{"compound": "amorphous In-Ga-Zn oxide (In:Ga:Zn = 1:1:2)", "system": "Zn atom (bonded to 3 O; to 4 O without the defect; 1.72 Å from the defect) (the higher in coupling of 2 such) at an O vacancy (charge 0; the missing O was bonded to 1 Ga and 3 Zn; nearest metals Ga at 1.4 Å, Zn at 1.7 Å, Zn at 1.7 Å, Zn at 2.3 Å and Zn at 3.3 Å)", "method": "LAK on r²SCAN geometries", "remark": "such values missed their lab check; a learned potential made the glass", "C_Q(⁶⁷Zn) [MHz]": 26.0}
{"compound": "zinc-blende InP", "space_group": "F-43m", "system": "Be on In's site next to P on In's site, charge +1", "method": "DFT (r2SCAN)", "remark": "such values missed their lab check, which had only other elements; one k-point can split like atoms by about 0.3 eV", "initial-state P 2p core-level shift ΔEB with respect to the perfect crystal for the atom at 1.2 Å from the defect centre [eV]": 0.98, "initial-state P 2p core-level shift ΔEB with respect to the perfect crystal for the atom at 2.1 Å from the defect centre [eV]": 3.34, "average initial-state P 2p core-level shift (CLS, binding-energy scale) from pristine bulk for 2 atoms in the shell 3.0 Å from the defect center, lower in value of the shell's 2 environments [eV]": 0.00, "P 2p BE shift vs. defect-free bulk in the initial-state approximation (single atom 3.0 Å from the defect centre, higher-valued of 2 environments at this distance) [eV]": 1.08, "initial-state P 2p core-level shift ΔEB with respect to the perfect crystal for the atom at 3.1 Å from the defect centre [eV]": 1.08, "In 3d ΔBE (initial state, defective minus perfect crystal, 2-atom average at 3.4 Å from the defect center) [eV]": 0.38}